First-principles data

compound & symmetry & case & method & remark & result \\
\hline
tavorite LiCoSO$_4$F & - & bismuth substitutional on cobalt (Bi$_{\mathrm{Co}}$) (site 1 of 2), 1 of 4 replaced & AM05 & - & net spin moment of the cell 8 μB; largest spin moment on one atom 2.436 μB \\
TiTaV$_2$O$_6$ & R3, no. 146 & neutral antisite tantalum on the vanadium sublattice (Ta$_{\mathrm{V}}$) (site 1 of 2), supercell size: 40 atoms & DFT-HSE06 & doubtful & net spin moment of the cell 14 μB; largest spin moment on one atom 2.444 μB \\
rhombohedral LaGaO$_3$ & - & ruthenium substitutional on gallium (Ru$_{\mathrm{Ga}}$), 1 of 8 replaced & DFT-r2SCAN & - & net spin moment of the cell 1 μB; largest spin moment on one atom 0.669 μB \\
Ca2MnI6 & - & neutral Mn vacancy in a sheet, 36-atom cell & r²SCAN+rVV10 & doubtful: the moment doesn't fit the electron count, so bands are partly filled on this k-mesh & net spin moment of the cell 14.63 μB; largest spin moment on one atom 4.481 μB \\
ordered Mg$_{0.4}$Cd$_{0.6}$S$_{0.8}$Te$_{0.2}$ & I-4m2, no. 119 & copper substitutional on magnesium (Cu$_{\mathrm{Mg}}$), with 10% copper & DFT-r2SCAN & - & net spin moment of the cell 1 μB; largest spin moment on one atom 0.328 μB \\
Ge2SSe3 & Cm & As substituting for Se (site 3 of 3), 8.33% As & HLE17 & - & net spin moment of the cell 1 μB; largest spin moment on one atom 0.476 μB \\
Rb2Sb2Al2O7 & P-3m1 & F substituting for O (5-fold site), 1 in 14 & optB86b-vdW & - & net spin moment of the cell 1 μB; largest spin moment on one atom 0.288 μB \\
ordered Cd$_{0.5}$Hg$_{0.5}$C$_2$N$_2$Se$_2$ & P1, no. 1 & iodine substitutional on selenium (I$_{\mathrm{Se}}$), 1 of 8 replaced & r²SCAN+rVV10 & - & net spin moment of the cell 1 μB; largest spin moment on one atom 0.278 μB \\
YMn3Al4O12 & Im-3 & Ge substituting for Mn, 1 in 6 & DFT-PBEsol & not the ground state; doubtful: the moment doesn't fit the electron count, so bands are partly filled on this k-mesh & net spin moment of the cell 20.51 μB; largest spin moment on one atom 4.202 μB \\
Na$_2$Pd$_3$O$_4$ & Immm, no. 71 & gallium substitutional on palladium (Ga$_{\mathrm{Pd}}$) (site 2 of 2), 1 of 12 replaced & DFT-PBEsol & doubtful & net spin moment of the cell 0.492 μB; largest spin moment on one atom 0.091 μB \\
Zn2SSe & Pm & Sb substituting for S (site 1 of 3), 1 in 6 & LDA+U & doubtful & net spin moment of the cell 0.331 μB; largest spin moment on one atom 0.080 μB \\
ordered Mg$_{0.25}$Zn$_{0.75}$S$_{0.25}$Se$_{0.75}$ & Cm, no. 8 & gold substitutional on magnesium (Au$_{\mathrm{Mg}}$), 1 of 4 replaced & DFT-r2SCAN & doubtful & net spin moment of the cell 0.335 μB; largest spin moment on one atom 0.085 μB \\
Pd$_9$NiSn$_2$ & P4/mmm, no. 123 & aluminum substitutional on tin (Al$_{\mathrm{Sn}}$), 1 of 4 replaced & DFT-HSE06 & doubtful: the cells may be in different spin or electronic states, so their differences needn't come from the stated change & net spin moment of the cell 4.302 μB \\
SrYCr$_2$O$_8$ & I-4m2, no. 119 & manganese substitutional on chromium (Mn$_{\mathrm{Cr}}$) (site 2 of 2), 1 of 6 replaced & HISS & - & net spin moment of the cell 4 μB; largest spin moment on one atom 1.724 μB \\
wurtzite-stannite Cu2ZnGeS4 & #31 & I-for-S substitution (I_S) (site 1 of 3), 1 in 16 & DFT-PBEsol & doubtful: the moment doesn't fit the electron count, so bands are partly filled on this k-mesh & net spin moment of the cell 0.631 μB; largest spin moment on one atom 0.098 μB \\
orthorhombic Ba$_2$SiO$_4$ & - & rubidium substitutional on barium (Rb$_{\mathrm{Ba}}$) (7-fold site), 1 of 8 replaced & DFT-r2SCAN & - & net spin moment of the cell 1 μB; largest spin moment on one atom 0.215 μB \\
Al2O3 & Pbcn & Zn substituting for Al, 1 in 16 & DFT-PBEsol & doubtful: the cell isn't fully relaxed & net spin moment of the cell 1 μB; largest spin moment on one atom 0.158 μB \\
KAgF$_4$ & I4/mcm, no. 140 & neutral native silver interstitial (Ag$_{\mathrm{i}}$), supercell size: 24 atoms & PBEsol+D3(BJ) & doubtful & net spin moment of the cell 0.000 μB; largest spin moment on one atom 0.000 μB \\
CsAgO & I4/mmm, no. 139 & neutral vacant silver site (Va$_{\mathrm{Ag}}$), supercell size: 36 atoms & DFT-PBEsol & - & net spin moment of the cell 1 μB; largest spin moment on one atom 0.175 μB \\
ordered BaSe$_{1.5}$S$_{0.5}$ & P1, no. 1 & phosphorus substitutional on selenium (P$_{\mathrm{Se}}$) (site 2 of 3), 1 of 18 replaced & WC & - & net spin moment of the cell 1 μB; largest spin moment on one atom 0.436 μB \\
MoO$_2$Cl$_2$ & - & nitrogen substitutional on oxygen (N$_{\mathrm{O}}$) (site 2 of 2) in a sheet, with 25% nitrogen & HLE16 & doubtful & net spin moment of the cell 1 μB; largest spin moment on one atom 0.862 μB \\
GeSi$_5$ & R3, no. 146 & neutral vacant germanium site (Va$_{\mathrm{Ge}}$) (site 2 of 2), supercell size: 48 atoms & DFT (LDA) & doubtful & net spin moment of the cell 0.001 μB \\
Ba$_3$SrNb$_2$O$_9$ & P-3m1, no. 164 & scandium substitutional on niobium (Sc$_{\mathrm{Nb}}$), 1 of 4 replaced & DFT-r2SCAN & - & net spin moment of the cell 2 μB; largest spin moment on one atom 0.551 μB \\
Zn$_7$S$_2$Te$_5$ & R3m, no. 160 & neutral vacant zinc site (Va$_{\mathrm{Zn}}$) (site 6 of 7), supercell size: 42 atoms & DFT-r2SCAN & doubtful & net spin moment of the cell 0.489 μB; largest spin moment on one atom 0.084 μB \\